RhIrP (space group F-43m), spin-orbit: if heavy
functional: the Boltzmann equation for a metal (r2SCAN, scaled by Ziman's formula, with PBEsol's spin-orbit correction)
phonon-limited resistivity at 77 K by Ziman's formula in r2SCAN, with any correction for spin-orbit coupling: 0.60 μΩ cm